Calculated properties

compound & space group & case & theory & QTAIM atomic charge of Ge in the ground state [e] & defect-induced change in the Bader charge on germanium [e] \\
\hline
diamond-cubic Ge & Fd-3m & P on Ge's site next to Sn on Ge's site, at the measured lattice, charge +1, atom: Ge with 1 P at 2.41 Å and 3 Ge at 2.45 to 2.47 Å, 2.4 Å from the defect & r2SCAN & 0.16 & 0.16 \\